Simulation summary

We ran PBE on CdHgZn2Se2Te2 (space group Pmm2) (remark: doubtful: the gap is so narrow that the bands may be inverted) and found that its mean electron effective mass is 0.04 electron masses.

We ran PBE on Ge_Si (next to 2 Si, 4 Ti and 3 Zr) in ZrTiSi2 (space group No. 31) (site fraction 1/16) and found that its density of states within about 0.4 eV of the Fermi level is 0.360 states/eV per atom.

We ran LDA on the Cu (001) surface (3.6 Å slab) and found that its density of states within about 0.2 eV of the Fermi level is 0.342 states/eV per atom.

When the (11-20) surface of CoCu (space group P-6m2) (7.4 Å film) is calculated with PBEsol, the work function is 4.50 eV.

When the (110) surface of thortveitite (Sc2Si2O7) (5.1 Å slab) is calculated with PBE, the electron affinity is 3.40 eV.

We ran HSE06@PBE on the (11-20) surface of wurtzite SiGe (space group P63mc) (11.9 Å film, hydrogen-capped) and found that its calculated band gap is 1.77 eV. Experimentally, Si0.5Ge0.5 (alloy, amorphous) has an optical gap of 1.45 eV (film, hydrogenated a-Si,Ge:H, about 50 at.% Ge, glow discharge, Tauc plot).

We ran PBE on a film with its surfaces parallel to the (110) planes of GaAs (thickness ≈ 8 Å) and found that its ionization potential is 4.88 eV.

When Al5Cu2Ni3 (space group No. 12) is calculated with r²SCAN (remark: doubtful: it includes the strain energy of another functional's geometry), the energy of mixing from AlCu and AlNi in the C2/m structure is -19.72 meV/atom.